First-principles data

* SrGaGeH in P3m1, No. 156: DFT-PBEsol lattice constant a 4.214 angstrom, length of lattice vector c 4.879 angstrom
* Ga5BAs6 in Pmm2: DFT-PBEsol lattice constant a 3.904 angstrom, length of lattice vector b 11.78 angstrom, length of lattice vector c 5.544 angstrom
* Ag2Se in Fm-3m, No. 225: DFT-r2SCAN lattice constant a 6.391 angstrom, mass density 7.498 g/cm^3, ⟨dNN⟩ 2.768 angstrom, mean nearest-neighbour (NN) distance of silver for a coordination number of 4 2.768 angstrom; vs observed: Ag2Se (P212121): density 8.216 g/cm³ (288 K)
* KPt2Se3 in R-3m, No. 166: DFT-PBE lattice constant a 7.530 angstrom, length of lattice vector c 19.70 angstrom
* Mo2S3Se in Imm2, No. 44, substitutional W on the Mo site (next to 2 S and 4 Se), site fraction 1/8: r²SCAN+D3(BJ) lattice constant a 3.203 angstrom, length of lattice vector b 25.07 angstrom, length of lattice vector c 5.542 angstrom, mean dopant–neighbour distance over the 6 closest atoms 2.473 angstrom, per-atom volume change ΔV/V0 0.094 %
* tetragonal WO3 in P4/nmm, No. 129: DFT-r2SCAN lattice constant a 5.300 angstrom, length of lattice vector c 3.970 angstrom; vs observed: a = 5.25, c = 3.915 Å (α (tetragonal), phase stable 720 to 900 C)
* TaWS4 in P-6m2, No. 187, substitutional Sb on the Ta site, site fraction 1/4: PBE+D3(BJ) lattice constant a 3.267 angstrom, length of lattice vector c 12.05 angstrom, mean dopant–neighbour distance over the 6 closest atoms 2.597 angstrom, per-atom volume change ΔV/V0 2.660 %
* WS2, isolated sheet, with +0.5% equibiaxial strain applied in the sheet plane: DFT-PBEsol lattice constant a 3.162 angstrom, geometric thickness (center to center of the outermost atoms) 3.122 angstrom